Calculated properties

vdW-DF3-opt1 gives the scandium bismuth selenide ScBi4Se7 [P-3m1] (remark: doubtful: it includes the strain energy of another functional's geometry) a formation energy from the elements of -0.58 eV atom⁻¹.
MACE-MPA-0 (machine-learned potential) predicts that the cesium indium zinc selenide CsInZnSe2 [Cmme] has a V/N of 36.7 Å³ per atom.